Simulation summary

[PBEsol] ZnAl₂SeS₃ [Cm, monoclinic]: εs = 8.5
[PBEsol] Ga₄SiGeSe₂ [I-4, tetragonal] (remark: doubtful): εs = 17.5
[PBEsol] CsYSTe [R3m, rhombohedral]: εs = 13.7
[r2SCAN] RbK₂OCl [P4/mbm, tetragonal]: εs = 10.8
[PBEsol] Li₂RbPSe₃S [Cm, monoclinic]: εs = 7.9
[PBEsol] rhombohedral LaAlO₃: εs = 27.1; vs experiment: static permittivity = 23.4 (single crystal, microwave)
[r2SCAN] Ag3TaSSe3 [R3m], -0.75% biaxial strain in the (0001) plane: εs = 5.3
[r2SCAN] VBiO₅ [C2/c, monoclinic]: εs = 12.8
[r2SCAN+D3(BJ)] YLuPAsO₈ [I-4m2, tetragonal]: εs = 9.2
[r2SCAN] Be₂CuAlTe₄ [I-42m, tetragonal], at 1.5 GPa: εs = 9.1
[PBEsol] RbNaZn2P2 [P-3m1] (remark: doubtful): εs = 13.6
[r2SCAN] Sc3In3Al2N8 [P2/m], -3% uniaxial strain along [010], other dimensions held: εs = 45.0
[PBEsol] Na3TaS4 [I-42m]: εs = 6.1
[r2SCAN+D3(BJ)-ATM] BaBiAsO₆ [P312, trigonal]: εs = 11.5
[PBEsol] Sc2InAlN4 [P3m1]: εs = 12.8
[r2SCAN] Rb₂LaScS₄ [P2/m, monoclinic]: εs = 15.7